Calculated properties

amorphous InGaZnO4 (cooled at 270 K/ps), Ga atom (bonded to 4 O at 1.82 to 1.91 Å), defect-free, quenched sample 6 by r²SCAN (remark: such values missed their lab check; a learned potential made the glass) -> ⁷¹Ga quadrupolar coupling constant C_Q -24.5 MHz, η (EFG) 0.27